Be$_{3}$N$_{2}$ (space group P6$_{3}$/mmc, #194); r2SCAN+rVV10; density: 2.71 g/cm³; energy above competing phases: 31 meV/atom; cohesive energy: 5.48 eV/atom; vs expt.: density = 2.71 g/cm³ (β, hexagonal, theoretical (X-ray) density)